Simulation summary

At the r2SCAN with half a core hole level, an O atom (neighbours In at 2.05 Å (which has 5 O), In at 2.13 Å (6 O), In at 2.17 Å (6 O)) in amorphous In-Ga-O with In:Ga = 2:1 (undefected host, quenched structure no. 6, broadening width 1 eV, energies corrected to reproduce the experimental peak in ZnO) (remark: not checked against measurements; a learned potential made the glass) shows a peak cross-section of the O K-edge absorption (1st of 2 peaks) of 1.08 Mb and a peak cross-section of the O K-edge absorption (2nd of 2 peaks) of 1.14 Mb.
According to r2SCAN with a full core hole, an O atom (of a hydroxyl; neighbours Ga at 2.00 Å (which has 5 O), In at 2.23 Å (6 O), Ga at 2.26 Å (6 O); H at 0.981 Å; 0.98 Å from the defect) at interstitial H (charge +1; as a hydroxyl; nearest metals Ga at 2.4 Å, Ga at 2.6 Å, Ga at 2.7 Å, In at 2.8 Å and In at 2.9 Å) in amorphous In-Ga-O with In:Ga = 1:5 (1 eV smearing, energy calibration from the experimental ZnO peak position) (remark: not checked against measurements; a learned potential made the glass) has a peak cross-section of the O K-edge absorption (1st of 2 peaks) of 1.14 Mb and a peak cross-section of the O K-edge absorption (2nd of 2 peaks) of 1.36 Mb.
According to LAK with a full core hole on r2SCAN geometries, an O atom (neighbours Ga at 1.91 Å (which has 4 O), Ga at 1.98 Å (4 O), In at 2.19 Å (5 O), In at 2.26 Å (6 O); 2.0 Å from the defect) at an O vacancy (charge +2; the missing O was bonded to 1 In and 2 Ga; nearest metals Ga at 1.8 Å, In at 2.4 Å, Ga at 2.7 Å, Ga at 3.2 Å and In at 3.6 Å) in amorphous InGaZnO_x (In/Ga/Zn molar ratio 1/1/2) (1 eV smearing, energy calibration from the experimental ZnO peak position) (remark: not checked against measurements; a learned potential made the glass) has a peak cross-section of the O K-edge absorption (1st of 3 peaks) of 1.51 Mb, a peak cross-section of the O K-edge absorption (2nd of 3 peaks) of 0.70 Mb and a peak cross-section of the O K-edge absorption (3rd of 3 peaks) of 0.43 Mb.
At the r2SCAN with a full core hole level, an O atom (neighbours In at 2.14 Å (which has 6 O), In at 2.18 Å (6 O), In at 2.24 Å (5 O), In at 2.40 Å (5 O)) in amorphous In-Ga-Zn oxide (In:Ga:Zn = 4:1:1) (defect-free, quenched sample 7, rearranged to a lower form, 1 eV broadening, energy scale calibrated to ZnO's measured peak) (remark: not checked against measurements; a learned potential made the glass) shows a peak cross-section of the O K-edge absorption (1st of 3 peaks) of 1.29 Mb, a peak cross-section of the O K-edge absorption (2nd of 3 peaks) of 0.68 Mb and a peak cross-section of the O K-edge absorption (3rd of 3 peaks) of 0.92 Mb.
At the r2SCAN with a full core hole level, an O atom (neighbours Zn at 1.84 Å (which has 3 O), Zn at 1.89 Å (4 O), Zn at 1.94 Å (4 O); 2.89 Å from the defect) at an O vacancy (charge 0; the missing O was bonded to 1 Ga and 2 Zn; nearest metals Ga at 1.6 Å, Zn at 1.7 Å, Zn at 2.4 Å, Zn at 2.8 Å and Zn at 2.8 Å) in amorphous Ga-Zn-O with Ga:Zn = 1:5 (1 eV smearing, energy calibration from the experimental ZnO peak position) (remark: not checked against measurements; a learned potential made the glass) shows a peak cross-section of the O K-edge absorption (1st of 2 peaks) of 0.75 Mb and a peak cross-section of the O K-edge absorption (2nd of 2 peaks) of 0.92 Mb.
According to LAK with a full core hole on r2SCAN geometries, an O atom (neighbours In at 2.07 Å (which has 5 O), In at 2.10 Å (5 O), In at 2.13 Å (5 O); 2.63 Å from the defect) at an O vacancy (charge 0; the missing O was bonded to 3 In and 1 Zn; nearest metals In at 1.6 Å, In at 2.1 Å, In at 2.4 Å, Zn at 2.7 Å and In at 3.7 Å) in amorphous In-Zn-O with In:Zn = 2:1 (1 eV smearing, energy calibration from the experimental ZnO peak position) (remark: not checked against measurements; a learned potential made the glass; it may ionize in a larger cell) has a peak cross-section of the O K-edge absorption (1st of 3 peaks) of 0.97 Mb, a peak cross-section of the O K-edge absorption (2nd of 3 peaks) of 0.65 Mb and a peak cross-section of the O K-edge absorption (3rd of 3 peaks) of 0.41 Mb.
At the r2SCAN with a full core hole level, an O atom (neighbours In at 2.05 Å (which has 5 O), In at 2.10 Å (5 O), In at 2.11 Å (6 O)) in amorphous InGaZnO_x (In/Ga/Zn molar ratio 10/1/1) (undefected host, quenched structure no. 5, broadening width 1 eV, energies corrected to reproduce the experimental peak in ZnO) (remark: not checked against measurements; a learned potential made the glass) shows a peak cross-section of the O K-edge absorption (1st of 3 peaks) of 0.88 Mb, a peak cross-section of the O K-edge absorption (2nd of 3 peaks) of 0.76 Mb and a peak cross-section of the O K-edge absorption (3rd of 3 peaks) of 0.59 Mb.
At the r2SCAN with half a core hole level, an O atom (neighbours Zn at 1.91 Å (which has 4 O), In at 2.11 Å (6 O), In at 2.15 Å (6 O)) in amorphous In-Zn-O with In:Zn = 5:1 (no defects, quench no. 5, restructured to lower energy, spectral broadening 1 eV, energy calibration based on the experimental peak position of ZnO) (remark: not checked against measurements; a learned potential made the glass) shows a peak cross-section of the O K-edge absorption (1st of 3 peaks) of 0.99 Mb, a peak cross-section of the O K-edge absorption (2nd of 3 peaks) of 1.13 Mb and a peak cross-section of the O K-edge absorption (3rd of 3 peaks) of 0.38 Mb.
At the LAK with a full core hole on r2SCAN geometries level, an O atom (neighbours In at 2.12 Å (which has 6 O), In at 2.18 Å (6 O), In at 2.27 Å (6 O), In at 2.45 Å (6 O)) in amorphous In-Zn oxide (In:Zn = 1:1) (defect-free, quenched sample 5, 1 eV broadening, energy scale calibrated to ZnO's measured peak) (remark: not checked against measurements; a learned potential made the glass) shows a peak cross-section of the O K-edge absorption (1st of 3 peaks) of 1.33 Mb, a peak cross-section of the O K-edge absorption (2nd of 3 peaks) of 0.57 Mb and a peak cross-section of the O K-edge absorption (3rd of 3 peaks) of 0.70 Mb.
At the LAK with a full core hole on r2SCAN geometries level, an O atom (neighbours Ga at 1.86 Å (which has 4 O), Ga at 1.89 Å (4 O), In at 2.17 Å (6 O)) in amorphous In-Ga-O with In:Ga = 1:2 (undefected host, quenched structure no. 7, broadening width 1 eV, energies corrected to reproduce the experimental peak in ZnO) (remark: not checked against measurements; a learned potential made the glass) shows a peak cross-section of the O K-edge absorption (1st of 3 peaks) of 1.21 Mb, a peak cross-section of the O K-edge absorption (2nd of 3 peaks) of 0.79 Mb and a peak cross-section of the O K-edge absorption (3rd of 3 peaks) of 0.88 Mb.
At the r2SCAN with half a core hole level, an O atom (neighbours Zn at 1.91 Å (which has 4 O), Zn at 1.91 Å (4 O), In at 2.02 Å (5 O)) in amorphous In-Ga-Zn oxide (In:Ga:Zn = 2:1:3) (defect-free, quenched sample 5, 1 eV broadening, energy scale calibrated to ZnO's measured peak) (remark: not checked against measurements; a learned potential made the glass) shows a peak cross-section of the O K-edge absorption (1st of 3 peaks) of 0.97 Mb, a peak cross-section of the O K-edge absorption (2nd of 3 peaks) of 1.07 Mb and a peak cross-section of the O K-edge absorption (3rd of 3 peaks) of 0.53 Mb.
At the LAK with a full core hole on r2SCAN geometries level, an O atom (neighbours Ga at 1.92 Å (which has 4 O), Ga at 2.00 Å (5 O), In at 2.32 Å (6 O), In at 2.34 Å (6 O); 2.5 Å from the defect) at an O vacancy (charge +2; the missing O was bonded to 3 In and 1 Ga; nearest metals In at 2.0 Å, In at 2.0 Å, Ga at 2.2 Å, In at 2.6 Å and Ga at 3.7 Å) in amorphous In-Ga-O with In:Ga = 3:1 (1 eV smearing, energy calibration from the experimental ZnO peak position) (remark: not checked against measurements; a learned potential made the glass) shows a peak cross-section of the O K-edge absorption (1st of 2 peaks) of 1.20 Mb and a peak cross-section of the O K-edge absorption (2nd of 2 peaks) of 0.75 Mb.
According to r2SCAN with half a core hole, an O atom (of a hydroxyl; neighbours In at 2.13 Å (which has 4 O), In at 2.39 Å (6 O), In at 2.57 Å (6 O); H at 0.968 Å; 0.97 Å from the defect) at interstitial H (charge +1; as a hydroxyl; nearest metals In at 2.6 Å, In at 2.8 Å, In at 2.8 Å, In at 3.0 Å and Ga at 3.1 Å) in amorphous InGaZnO_x (In/Ga/Zn molar ratio 2/1/1) (1 eV smearing, energy calibration from the experimental ZnO peak position) (remark: not checked against measurements; a learned potential made the glass) has a peak cross-section of the O K-edge absorption (1st of 3 peaks) of 1.09 Mb, a peak cross-section of the O K-edge absorption (2nd of 3 peaks) of 1.14 Mb and a peak cross-section of the O K-edge absorption (3rd of 3 peaks) of 0.67 Mb.
At the r2SCAN with half a core hole level, the mean spectrum of 8 random O atoms in amorphous InGaZnO4 of low density (5.53 g/cm³) (defect-free, quenched sample 8, 1 eV broadening, energy scale calibrated to ZnO's measured peak) (remark: not checked against measurements; a learned potential made the glass) shows a peak cross-section of the O K-edge absorption (1st of 2 peaks) of 0.97 Mb and a peak cross-section of the O K-edge absorption (2nd of 2 peaks) of 1.03 Mb.
According to r2SCAN with a full core hole, an O atom (neighbours Zn at 1.94 Å (which has 4 O), Zn at 1.98 Å (4 O), Zn at 2.01 Å (4 O), Zn at 2.17 Å (5 O); 2.06 Å from the defect) at an O vacancy (charge +2; the missing O was bonded to 4 Zn; nearest metals Zn at 1.9 Å, Zn at 2.0 Å, Zn at 2.2 Å, Zn at 2.5 Å and Zn at 3.4 Å) in amorphous InGaZnO_x (In/Ga/Zn molar ratio 1/1/4) (1 eV smearing, energy calibration from the experimental ZnO peak position) (remark: not checked against measurements; a learned potential made the glass; includes a lasting rearrangement of the glass) has a peak cross-section of the O K-edge absorption (1st of 2 peaks) of 1.09 Mb and a peak cross-section of the O K-edge absorption (2nd of 2 peaks) of 0.58 Mb.
According to r2SCAN with half a core hole, an O atom (neighbours Ga at 1.91 Å (which has 4 O), Ga at 1.93 Å (4 O), Ga at 2.00 Å (4 O); 2.1 Å from the defect) at an O vacancy (charge +2; the missing O was bonded to 3 Ga; nearest metals Ga at 1.9 Å, Ga at 2.8 Å, Ga at 2.9 Å, Ga at 3.1 Å and Ga at 3.6 Å) in amorphous Ga-Zn-O with Ga:Zn = 5:1 (1 eV smearing, energy calibration from the experimental ZnO peak position) (remark: not checked against measurements; a learned potential made the glass; includes a lasting rearrangement of the glass) has a peak cross-section of the O K-edge absorption (1st of 2 peaks) of 1.43 Mb and a peak cross-section of the O K-edge absorption (2nd of 2 peaks) of 0.74 Mb.